Computed values

(0001) Bi2 O4 Sr1 surface in R-3m; r2SCAN+rVV10; surface energy 0.15 J m-2
(110) aeschynite-type calcium metaniobate surface; r²SCAN; surface energy 1.06 J m-2